{"compound": "L12-ordered Pt3Cr", "system": "Sn_Cr defect, 1/8 substitution", "method": "DFT-PBEsol", "DOS within ~0.4 eV of EF [states/eV per atom]": 1.055, "spin polarization ratio near the Fermi energy [%]": 58.34, "maximum local spin moment [μ_B]": 2.810}
{"compound": "Sn2In6Ag2Au5Cu", "space_group": "Fmm2, No. 42", "method": "DFT (r2SCAN)", "formation enthalpy [eV/atom]": -0.12}
{"compound": "Cd4Hg2Se5Te", "space_group": "P3m1", "system": "Al substituting for Hg (site 2 of 2), 1 in 6", "method": "DFT-PBEsol", "ΔE_sub [eV]": -0.86}
{"compound": "NiPt5Fe4", "space_group": "P4/mmm, No. 123", "method": "EAM (force field)", "remark": "without LO-TO splitting", "highest phonon wavenumber at q = 0 (without LO–TO splitting) [cm⁻¹]": 238}
{"compound": "InPt6Nb", "space_group": "P4/mmm, No. 123", "method": "r2SCAN+SOC", "DOS within ~0.4 eV of EF [states/eV per atom]": 0.347}
{"compound": "AlVLa3S7", "space_group": "P6_3, No. 173", "system": "neutral v_S defect (site 1 of 3), calculated in a cell of 24 atoms", "method": "PBE0", "remark": "not the ground state", "calculated maximum gap around the Fermi energy [eV]": 2.651, "calculated ε(lowest unoccupied) − ε(highest occupied) [eV]": 2.651, "net spin magnetization integrated over the cell [μ_B]": 6, "maximum local spin moment [μ_B]": 2.517}
{"compound": "Zn2Ag2LaSr3", "space_group": "Cm, No. 8", "method": "vdW-DF2", "remark": "doubtful: it includes the strain energy of another functional's geometry", "formation enthalpy [eV/atom]": -0.36}
{"compound": "VMo3TeSSe6", "space_group": "Pm, No. 6", "method": "r2SCAN+D3(BJ)", "calculated VBM–CBM gap [eV]": 0.00}
{"compound": "HgCd2S2Te", "space_group": "Imm2, No. 44", "method": "optB86b-vdW", "remark": "doubtful: it includes the strain energy of another functional's geometry", "formation enthalpy [eV/atom]": -0.43}
{"compound": "CrBaO4(110) slab", "space_group": "I4_1/amd, No. 141", "system": "8.3 Å thick film", "method": "HSE12", "electron affinity [eV]": 3.71}
{"compound": "VRh2Pt", "space_group": "Ama2", "system": "(100) surface, 4.3 Å film", "method": "DFT-PBEsol", "surface energy [J/m^2]": 2.39}
{"compound": "WB", "space_group": "C2/c", "system": "In substituting for W, 1 in 14", "method": "DFT (LDA)", "DOS within ~0.4 eV of EF [states/eV per atom]": 0.380}
{"compound": "ZnCa(11-20) slab", "space_group": "R-3m, No. 166", "system": "4.3 Å thick film", "method": "HSEsol", "remark": "doubtful: it includes the strain energy of another functional's geometry", "surface energy [J/m^2]": 0.74}
{"compound": "rutile RuO2", "system": "Ge_Ru defect, 1/8 substitution", "method": "DFT-PBEsol", "ΔE_sub [eV]": -1.39}
{"compound": "Ga6VTi5", "space_group": "Immm, No. 71", "system": "neutral v_Ga defect (next to 4 Ga, 6 Ti and 2 V), 36-atom supercell, elemental reference states", "method": "PET-OMAD-S (machine-learned potential)", "defect formation enthalpy ΔHf [eV]": 2.47}
{"compound": "PdF4", "space_group": "I4_1md, No. 109", "system": "Ag_Pd defect, 1/8 substitution", "method": "DFT-PBEsol", "ΔE_sub [eV]": 2.00}
{"compound": "TlGaSe2", "space_group": "I4/mcm", "system": "(100) surface, 15.9 Å film", "method": "DFT-PBEsol", "electron affinity [eV]": 5.01}
{"compound": "KP", "space_group": "P2_12_12_1, No. 19", "method": "DFT (r2SCAN)", "formation enthalpy [eV/atom]": -0.56}
{"compound": "Zn7AuPt2(11-20) slab", "space_group": "P3m1, No. 156", "system": "6.4 Å thick film", "method": "DFT-PBEsol", "remark": "doubtful", "DOS within ~0.2 eV of EF [states/eV per atom]": 0.417}
{"compound": "tetragonal NbKO3", "method": "SCAN+rVV10", "calculated maximum gap around the Fermi energy [eV]": 1.984, "calculated ε(lowest unoccupied) − ε(highest occupied) [eV]": 1.984}
{"compound": "Cu2GeTe3", "space_group": "Cc, No. 9", "system": "Bi_Ge defect, 1/6 substitution", "method": "HISS", "DOS within ~0.4 eV of EF [states/eV per atom]": 0.131}
{"compound": "CuSr2P2O8", "space_group": "C2/m, No. 12", "system": "neutral V_O defect (site 1 of 3), calculated in a cell of 26 atoms", "method": "hybrid DFT (HSE06)", "remark": "not the ground state; doubtful", "calculated maximum gap around the Fermi energy [eV]": 2.353}
{"compound": "ordered Sn0.5Ge0.5Bi2Te4", "system": "sheet", "method": "hybrid DFT (HSE06)", "unit-cell parameter a [Å]": 4.372, "unit-cell edge length b [Å]": 7.590, "out-of-plane distance between the outermost atoms [Å]": 11.10}
{"compound": "ZnCu2SiS4", "space_group": "Pmn2_1, No. 31", "method": "r2SCAN+D3(BJ)-ATM", "remark": "doubtful: it includes the strain energy of another functional's geometry", "formation enthalpy [eV/atom]": -0.73}
{"compound": "CsCl-type HgCa", "system": "In_Hg defect, 1/16 substitution", "method": "DFT-PBEsol", "DOS within ~0.4 eV of EF [states/eV per atom]": 0.579}
{"compound": "CaBiO2I", "space_group": "I4mm", "system": "(100) surface, 8.0 Å film", "method": "DFT (r2SCAN)", "surface energy [J/m^2]": 0.56}
{"compound": "GaMn4Ta", "space_group": "F-43m, No. 216", "method": "MS-PBEl", "DOS within ~0.4 eV of EF [states/eV per atom]": 0.959, "spin polarization ratio near the Fermi energy [%]": 45.90, "maximum local spin moment [μ_B]": 1.043}
{"compound": "Nb2AlYO8", "space_group": "C2, No. 5", "method": "HLE16", "average high-frequency dielectric constant": 5.289, "mean long-wavelength refractive index": 2.300}
{"compound": "PbCsSe3", "space_group": "P-1, No. 2", "method": "hybrid DFT (HSE06)", "formation enthalpy [eV/atom]": -0.62}
{"compound": "RhAsS(001) slab", "space_group": "P2_13, No. 198", "system": "11.5 Å thick film", "method": "DFT (r2SCAN)", "electron affinity [eV]": 4.76}
{"compound": "VTaSi", "space_group": "P4/nmm, No. 129", "method": "PET-OMat-S (machine-learned potential)", "remark": "without LO-TO splitting", "highest phonon wavenumber at q = 0 (without LO–TO splitting) [cm⁻¹]": 424}
{"compound": "Al2Se3(110) slab", "space_group": "Imm2, No. 44", "system": "14.5 Å thick film", "method": "hybrid DFT (HSE06)", "surface energy [J/m^2]": 0.39}